DFT results

r2SCAN+SOC run on tetragonal HfZrCN (No. 99) finished: N(E) within ~0.4 eV of EF = 0.228 states/eV per atom
PBEsol run on trigonal FrK2H3 (No. 164) finished: E_f = -0.17 eV/atom
PBEsol+DMFT run on ZrMoO4 (Cmmm), (100) surface, 10.0 Å film finished: maximum long-time d-shell magnetic moment in the paramagnetic phase = 2.190 Bohr magnetons, largest instantaneous d-electron local moment = 2.518 Bohr magnetons
r²SCAN run on rhombohedral SnB2TiO6 (No. 148), Ta_Ti center, site fraction 1/4 finished: net magnetic moment of the simulation cell (spin only) = 1 Bohr magnetons, largest on-site spin moment = 0.466 Bohr magnetons
PBEsol run on tetragonal V3Rh2Pt (110) (No. 123), thickness t = 3.8 Å finished: E_surf = 2.83 J m-2
r²SCAN run on orthorhombic MgLaNO (No. 29), Sb_Mg center, site fraction 1/8 finished: substitution energy E_sub = 5.02 eV
HISS+SOC run on orthorhombic HfTa3Si2 (110) (No. 42), thickness t = 4.4 Å (remark: doubtful: it includes the strain energy of another functional's geometry) finished: E_surf = 2.59 J m-2
MACE-MPA-0 (machine-learned potential) run on tetragonal Ba2CuN2 (No. 139), B_i^0 center, 25 atoms per supercell, pure elements as reference finished: E_f = -3.28 eV